When Al2AsSb (R3m) is calculated with DFT (PBEsol), the volume is 26 Å³/atom.
When the (0 0 1) face of Na4SnS4 (P-421c) (10.5-Å-thick slab) is calculated with WC, the ionization potential (IP) is 5.7 eV.
When the (1 0 0) face of TiCuAl2 (Imm2) (5.5-Å-thick slab) is calculated with PET-OMat-S (machine-learned potential), the surface energy σ is 1.3 J m-2.
When an As atom occupying a Se lattice site in Tl3VSe4 (I-43m) (1 out of 16) is calculated with mBJ, the calculated widest gap in the density of states around EF is 1.020 eV and the calculated energy separation between the highest filled and lowest empty states is 0.000 eV.
When an ultrathin sheet of SnNb2S6 (C2/m) (2L) is calculated with DFT-LDA, the average DOS within approximately ±0.2 eV of the Fermi level is 0.257 states/eV per atom.
We ran DFT (r2SCAN) on a neutral As-on-Ga antisite defect in GaAl2PAs2 (P3m1) (24 atoms per supercell) and found that its calculated widest gap in the density of states around EF is 0.213 eV and its calculated energy separation between the highest filled and lowest empty states is 0.000 eV.
When the (10-10) face of NiCdSn2 (P-3m1) (14.6-Å-thick slab) is calculated with DFT (PBEsol), the electron work function is 4.3 eV.
We ran PET-OMat-S (machine-learned potential) on a neutral vacancy on the B sublattice (site 2 of 2) in RuZnB4 (Pmm2) (24 atoms per supercell, pure elements as reference) and found that its formation energy E_f is 0.8 eV.
When a Zn atom occupying a Ge lattice site in WGeSi (I4mm) (1 out of 9) is calculated with AM05, the average DOS within approximately ±0.4 eV of the Fermi level is 0.252 states/eV per atom.
We ran DFT-LDA on the (0 0 1) face of Nb3Au2 (I4/mmm) (15.1-Å-thick slab) (remark: doubtful: it includes the strain energy of another functional's geometry) and found that its surface energy σ is 1.9 J m-2.
When the (1 0 0) face of orthorhombic ZnAs (8.6-Å-thick slab) is calculated with SCAN, the E_vac − E_CBM is 4.3 eV.
When a neutral vacancy on the B sublattice in AlB2-type TaB2 (24 atoms per supercell) is calculated with DFT (PBEsol), the average DOS within approximately ±0.4 eV of the Fermi level is 0.259 states/eV per atom.
When the (100) surface of ZrO2 (Pca21) (10.5 Å film) is calculated with DFT (PBEsol), the mean nearest-neighbour distance is 2.029 Å, the separation of the film's two opposite outermost atomic planes is 9.797 Å and the min. internuclear distance is 2.019 Å.
When Ca4BiSbO (I4mm) is calculated with hybrid DFT (HSE06), the calculated bandgap energy is 1.5 eV.
We ran DFT (PBEsol) on TiSiO4 (F-43m) and found that its lattice constant a is 7.904 Å.
We ran DFT (PBEsol) on a S atom occupying a N lattice site (next to 1 Ge and 2 Si) in GeSi5N8 (I-4) (1 out of 16) and found that its ΔE_sub is 4.5 eV.
When Ga substituting for Mn in rhodochrosite (MnCO3) (R-3c) (1 in 8) is calculated with DFT (PBEsol), the lattice constant a is 4.754 Å, the unit-cell parameter c is 15.47 Å, the average distance from the dopant site to its 6 nearest neighbors is 2.217 Å and the relative change in volume per atom is 0.914 %.
We ran DFT (PBEsol) on In3Al2AsSb4 (R3m) and found that its lattice constant a is 4.443 Å, its unit-cell parameter c is 54.59 Å, its volumetric mass density is 5.127 g cm⁻³, its mean nearest-neighbour distance is 2.693 Å and its min. internuclear distance is 2.638 Å.
We ran DFT (PBE) on Sn substituting for Ga in GaAlAs2 (Pmn21) (1 in 8) (remark: doubtful) and found that its ΔE_sub is 1.4 eV.
When Ga3AlAs4 (R3m) is calculated with DFT (r2SCAN) (remark: doubtful: it includes the strain energy of another functional's geometry), the formation energy is -0.5 eV per atom.
We ran DFT-LDA on Hf substituting for Ta in YTaC2 (R-3m) (1 in 7) and found that its ΔE_sub is 0.0 eV.
We ran DFT (PBE) on the (0 0 1) face of PdNiSi2 (P21) (4.6-Å-thick slab) (remark: doubtful: it includes the strain energy of another functional's geometry) and found that its surface energy σ is 0.7 J m-2.
When the (0 1 0) face of Ta3CN2 (Ama2) (4.5-Å-thick slab) is calculated with DFT (PBEsol), the surface energy σ is 3.8 J m-2.
We ran AM05 on a neutral vacancy on the Zn sublattice in C15 ZrZn2 (supercell size: 24 atoms, chemical potential limit: Zn-rich) (remark: doubtful: it includes the strain energy of another functional's geometry) and found that its formation energy E_f is 2.0 eV.